DFT results

With DFT (PBEsol), we obtain for Ga2AlB2As5 (No. 8) (+1% equibiaxial strain in (010), other strain components zero) (remark: doubtful: the gap is so narrow that the bands may be inverted) an electron effective mass m* of 0.32 m0.
Calculations on double perovskite MgLa2GeO6 (-1% (0001) biaxial strain) with TASK yield an electron effective mass m* of 1.99 m0.
With DFT (PBEsol), we obtain for BaPbSn2O6 (No. 38) (+1% (001) biaxial strain) an electron effective mass m* of 0.37 m0.
Calculations on CuVF6 (No. 148) with DFT-LDA (remark: doubtful) yield an electron effective mass m* of 1.39 m0.
With DFT (PBEsol), we obtain for Lu2Cu2SrPbS6 (Amm2) (+1.5% uniaxial strain along [100], other dimensions held) an electron effective mass m* of 0.62 m0.
Calculations on Ba2PbZr3O9 (C2) (+3.6% biaxial strain in the (100) plane) with DFT (PBEsol) yield an electron effective mass m* of 0.71 m0.
With r2SCAN+D3(BJ), we obtain for C24H15BiF6O8S8 (No. 2) an electron effective mass m* of 2.49 m0.
With rVV10, we obtain for C7H7FO4 (No. 2) an electron effective mass m* of 3.92 m0.